First-principles data

r²SCAN+rVV10 run on Sr adatom on freestanding h-BN (monolayer) with a four-atom pore, made by removing one N and its three neighbours, with each of the 6 rim atoms capped by a single H, at the highest point of the minimum-energy path through the sheet finished: shortest Sr–B distance d_min = 2.90 angstrom, ΔE_def(sheet) = 1.60 eV